First-principles data

With DFT (LDA), we obtain for CaCd2ZnTe4 (space group I-4) a heat of formation of -0.58 eV atom⁻¹. With WC, we obtain for Zr<sub>4</sub>NiSi (space group I422) (remark: doubtful: it includes the strain energy of another functional's geometry) a heat of formation of -0.55 eV atom⁻¹. Calculations on InPtAl<sub>5</sub> (space group P4/mmm) with r²SCAN+rVV10 yield a heat of formation of -0.25 eV atom⁻¹. Calculations on BaNi<sub>2</sub>Si<sub>2</sub>N (space group I4/mmm) with DFT-r2SCAN yield a heat of formation of -0.74 eV atom⁻¹. Calculations on Ti<sub>5</sub>Sn (space group Cmmm) with DFT-PBEsol yield a heat of formation of -0.22 eV atom⁻¹. Calculations on Fe<sub>5</sub>CoAl<sub>3</sub>Si<sub>3</sub> (space group Imm2) with DFT-PBEsol yield a heat of formation of -0.59 eV atom⁻¹. Calculations on Ba2SrRuSe6 (space group R-3) with DFT-PBEsol yield a heat of formation of -1.06 eV atom⁻¹. Calculations on NiCuZnAl (space group P4mm) with PET-OMat-S (machine-learned potential) yield a heat of formation of -0.32 eV atom⁻¹. Calculations on PtAgCuAl<sub>3</sub> (space group Pmm2) with r²SCAN+SOC yield a heat of formation of -0.35 eV atom⁻¹. Calculations on BaPbSe<sub>2</sub> (space group P6<sub>3</sub>/mmc) with RPA@r²SCAN yield a heat of formation of -1.44 eV atom⁻¹. With DFT-PBEsol, we obtain for BaGe<sub>3</sub>Si (space group I4mm) a heat of formation of -0.26 eV atom⁻¹. With DFT (LDA), we obtain for In<sub>4</sub>PNSb<sub>2</sub> (space group R3m) a heat of formation of 0.08 eV atom⁻¹. Calculations on MgPbP<sub>2</sub> (space group I-42d) with vdW-DF-cx yield a heat of formation of -0.07 eV atom⁻¹. Calculations on Ag2SiTeO6 (space group R3) with DFT-HSE06 yield a heat of formation of -1.22 eV atom⁻¹. With DFT-PBEsol, we obtain for LuTaN2O (space group Ima2) a heat of formation of -1.97 eV atom⁻¹. Calculations on NaLi2PBr6 (space group R-3) with PBEsol+D3(BJ) yield a heat of formation of -1.36 eV atom⁻¹. With DFT (LDA), we obtain for MgPb<sub>4</sub>Se<sub>3</sub>S<sub>2</sub> (space group Immm) (remark: doubtful: it includes the strain energy of another functional's geometry) a heat of formation of -0.68 eV atom⁻¹. Calculations on Rb<sub>5</sub>NaS<sub>2</sub>Te (space group P4/mmm) with DFT (LDA) yield a heat of formation of -1.00 eV atom⁻¹. Calculations on TiSi<sub>5</sub>Mo<sub>2</sub>Ru<sub>4</sub> (space group I4/mmm) with PET-OMAD-S (machine-learned potential) yield a heat of formation of -0.64 eV atom⁻¹. Calculations on NaSnAlF6 (space group P1) with DFT-HSE06 (remark: doubtful: it includes the strain energy of another functional's geometry) yield a heat of formation of -3.03 eV atom⁻¹. With SevenNet-0+D3(BJ) (machine-learned potential), we obtain for Sr<sub>3</sub>SiO<sub>5</sub> (space group I4/mcm) a heat of formation of -3.11 eV atom⁻¹. With SevenNet-0+D3(BJ) (machine-learned potential), we obtain for LiZrRuP (space group F-43m) a heat of formation of -0.52 eV atom⁻¹. Calculations on SrAg<sub>4</sub> (space group I4/mmm) with AM05 (remark: doubtful: it includes the strain energy of another functional's geometry) yield a heat of formation of -0.07 eV atom⁻¹. With r²SCAN+D3(BJ)-ATM, we obtain for KGeTaO<sub>5</sub> (space group C2/c) (remark: doubtful: it includes the strain energy of another functional's geometry) a heat of formation of -2.52 eV atom⁻¹. With DFT-PBEsol, we obtain for Cu2ZnAsS4 (space group I-42m) a heat of formation of -0.31 eV atom⁻¹. Calculations on ZrIrP (space group P-62m) with DFT-r2SCAN yield a heat of formation of -1.19 eV atom⁻¹. With DFT-HSE06, we obtain for YRhCoP<sub>2</sub> (space group I-4m2) (remark: not the ground state) a heat of formation of -1.20 eV atom⁻¹. With DFT-r2SCAN, we obtain for CaTiPt<sub>2</sub>Ga (space group I-4m2) a heat of formation of -0.95 eV atom⁻¹. Calculations on SrCd<sub>4</sub> (space group I4/mmm) with DFT-HSE06 yield a heat of formation of -0.24 eV atom⁻¹. Calculations on ordered RbSe<sub>0.75</sub>S<sub>0.25</sub> (space group P3m1) with DFT-r2SCAN yield a heat of formation of -1.10 eV atom⁻¹. With r²SCAN+D3(BJ), we obtain for Hg<sub>3</sub>Se<sub>2</sub>Te (space group P3m1) (remark: doubtful: it includes the strain energy of another functional's geometry) a heat of formation of -0.23 eV atom⁻¹. Calculations on InAuSn (space group F-43m) with OFR2 yield a heat of formation of -0.19 eV atom⁻¹.